Simulation summary

With HSE06, we obtain for Ag_Zn-Sn_Zn in wurtzite OZn in P6₃mc, hexagonal (charge +2, spin 1/2, about C1 symmetry, nucleus: Zn with 4 O at 1.96 to 1.98 Å, 3.47 Å from the atom with the most spin) (remark: the isotropic part lacks core polarization) a ⁶⁷Zn A-tensor principal value closest to zero of -4.32 MHz, a zinc-67 hyperfine interaction along the principal axis of intermediate coupling strength of -5.71 MHz and a principal component of A(⁶⁷Zn) with the largest absolute value of -7.56 MHz.